compound	space group	case	functional	remark	substitutional energy [eV]
Hf₂ZrTiO₈ (hafnium zirconium titanium oxide)	Pm, monoclinic	N on the O site (N_O) (site 1 of 8), 1 in 16	DFT-PBE	-	5.59
Tl3VS4	I-43m	N substituting for S, 1 in 16	DFT-PBEsol	-	2.60
Zr₂InC MAX phase	-	N on the C site (N_C), 1 in 8	DFT-PBE	doubtful: it includes the strain energy of another functional's geometry	-1.70
Hf2CN	P-3m1	Ti substituting for Hf, 1 in 18	DFT-r2SCAN	-	0.44
GeBi₂Se₄	R3m, rhombohedral	Sb on the Ge site (Sb_Ge), 1 in 4	r2SCAN+rVV10	-	0.16
AIS	Fdd2, orthorhombic	Hg on the Ag site (Hg_Ag), under -1% of biaxial strain in the (110) plane, 1 in 8	PET-MAD-S 1.6 (machine-learned potential)	-	0.61
Ge₄S₂SeTe	Pm, monoclinic	Bi on the Te site (Bi_Te), 1 in 4	optB86b-vdW	doubtful: it includes the strain energy of another functional's geometry	1.06
sphalerite zinc(II) selenide	-	Al on the Zn site (Al_Zn), 1 in 16	DFT-PBEsol	-	1.00
HfZrSe₂Te₂	P-3m1, trigonal	Ti on the Hf site (Ti_Hf), 1 in 4	rev-vdW-DF2	-	0.32
GeSiO₄	I4₁md, tetragonal	Ga on the Ge site (Ga_Ge), 1 in 6	DFT-PBEsol	-	1.31
intermetallic MoAl₅	P-1, triclinic	Cd on the Al site (Cd_Al) (next to 9 Al and 3 Mo), 1 in 30	DFT-r2SCAN	-	1.03
zinc-blende ZnS	F-43m	P substituting for S, 1 in 16	PET-OMAD-S (machine-learned potential)	-	2.09
Pt2Pd2GeSi	Cm	Sb substituting for Si (next to 4 Pd and 4 Pt), 1 in 6	DFT-PBEsol	-	1.68
GaAl₂N₃ (gallium aluminum nitride)	P2, monoclinic	C on the N site (C_N) (next to 2 Al and 2 Ga), 1 in 12	DFT-PBEsol	doubtful: it relaxed to a cell whose proportions differ from the given one's by over 8%	4.32
Ta₆Ni₁₆Si₇ G phase	-	Bi on the Si site (Bi_Si) (site 1 of 2), 1 in 7	DFT-r2SCAN	doubtful: it includes the strain energy of another functional's geometry	4.98
B₂NP	P3m1, trigonal	Ge on the P site (Ge_P), 1 in 9	DFT-r2SCAN	-	2.47
SnGe₉ (tin germanide)	R3m, rhombohedral	Ga on the Sn site (Ga_Sn), 1 in 4	DFT-PBEsol	-	-0.35
CuCr2Se4	I41/amd	Al substituting for Cu, 1 in 4	MS2	doubtful: it includes the strain energy of another functional's geometry	-2.06
TiSe₂O₆	P2₁/c, monoclinic	Ta on the Ti site (Ta_Ti), 1 in 4	DFT-PBE	-	0.88
TiTaC₂ (titanium tantalum carbide)	R-3m, rhombohedral	P on the C site (P_C), 1 in 14	r2SCAN+SOC	doubtful: it includes the strain energy of another functional's geometry	1.67
Hf₃ZrN₄ (hafnium zirconium nitride)	P4/mmm, tetragonal	B on the N site (B_N) (next to 2 Hf and 4 Zr), 1 in 16	SevenNet-0 (machine-learned potential)	-	1.61
zinc-blende aluminium phosphide	F-43m, cubic	Pb on the Al site (Pb_Al), 1 in 16	DFT (LDA)	doubtful: it includes the strain energy of another functional's geometry	2.63
InGaSeTe	P-6m2	Sn substituting for Ga, under -0.5% of biaxial strain in the (0001) plane (on the ordered crystal's own axes), 1 in 8	r2SCAN+D3(BJ)	doubtful: it includes the strain energy of another functional's geometry	1.23
WSe2	-	Bi substituting for W in a sheet, 1 in 12	PET-OMAD-S (machine-learned potential)	-	4.01